Simulation summary

With r2SCAN, we obtain for a free-standing 1.28 nm thick (0001) film of WC (P-6m2) (9 atomic layers, both faces W-terminated, with 6.8 N atoms/nm² adsorbed in an ordered layer on the top face) (remark: not checked against measurements) an adsorption energy per N atom relative to ½ N₂ (negative = bound, no ZPE) of -1.86 eV.